First-principles data

With DFT-r2SCAN, we obtain for ScY2P (R-3m) a density of states within about 0.2 eV of the Fermi level of 1.381 states/eV per atom, a mean Fermi velocity of 2.011 10⁵ m/s, a Drude plasma energy (mean over directions) of 2.724 eV, a Drude plasma energy (in the basal plane) of 2.614 eV, a Drude plasma energy (along c) of 2.931 eV and a resistivity times mean free path, ρλ (mean over directions) of 15.91 10⁻¹⁶ Ω m².